- ZrNi₃Ge₂ (space group P6₃/mmc), neutral vacant Zr site, 36 atoms/cell: MGGAC density of states within about 0.4 eV of the Fermi level 0.595 states/eV per atom
- ordered In₀.₂₅Ga₀.₇₅Se (space group P2/m): r²SCAN+D3(BJ) formation energy -0.66 eV/atom
- Sr₂NiO₃Cl, (100)-cut slab, t ≈ 8 Å, outermost Ni atoms replaced with V: HSE06 hybrid DFT theoretical band gap 2.02 eV
- In₂AsPS₆ (space group Imm2): DFT-LDA hole mass (harmonic mean over directions) 0.942 m_e